| compound | case | method | remark | indium 3d5/2 core-electron binding energy shift (ΔCEBE) from the same level in the substrate [eV] |
|---|---|---|---|---|
| amorphous InGaZnO4 with 6.9 OH per nm² | surface In atom (bonded to 4 O, and to C of the adsorbate; 1.4 Å below the adsorbate-free surface's top heavy atom) beside reacted CO (turned into CHO2 (with OH from the slab, on In and Zn)), coverage 0.86 per nm² | PBEsol ΔSCF on r2SCAN+rVV10 geometries | its lab check passed, but had no case like this; one small patch, and a learned potential made the glass; the surface is metastable, as it has a lower form; other products may be lower | 0.63 |